Calculated properties

Q: What does r2SCAN+rVV10 give for a (0001)-oriented surface of B4 Be2 F4 H3 N5 [P3]?
A: The E_surf is 0.19 J/m².

Q: What does r2SCAN+rVV10 give for the (20-1) surface of Zn2Sn2Sb3As [C2]?
A: The E_surf is 0.72 J/m².

Q: What does r2SCAN meta-GGA give for the (0001) surface of Li5Ag4Sb3 [P31m]?
A: The E_surf is 0.48 J/m².

Q: What does r2SCAN meta-GGA give for a (210)-oriented surface of Ge1 N4 Ti1 Zn2 [Pc]?
A: The E_surf is 1.75 J/m².

Task: estimate the r2SCAN meta-GGA result for a (100)-oriented surface of Al4 Na1 O27 Re4 W3 [Pc].
Answer: E_surf 0.85 J/m²

Q: What does r2SCAN+rVV10 give for the (001) surface of La2ZrS5 [Pnma]?
A: The E_surf is 0.74 J/m².

Q: What does r2SCAN meta-GGA give for a (100)-oriented surface of Li3 Ni4 Sb7 Sc4 Zn3 [Imm2] (spin-unpolarized)?
A: The E_surf is 0.72 J/m².

Task: estimate the r2SCAN meta-GGA result for the (01-12) surface of Cu3Au3Ta2Te8 [R3m] (remark: may be polar).
Answer: E_surf 0.42 J/m²